Q: What does DFT-PBEsol give for C2HfSi(11-20) (P3m1, trigonal) (film thickness 6.7 Å)?
A: The ionization potential (IP) is 3.82 eV.

Q: What does PBE+D4 give for a sheet of Ga2SeTe (remark: doubtful)?
A: The CBM depth below vacuum is 4.09 eV.